r2SCAN run on BaClH3Mg (space group Pnma, no. 62) finished: mass per unit volume = 3.29 g/cc, cohesion energy = 3.03 eV atom⁻¹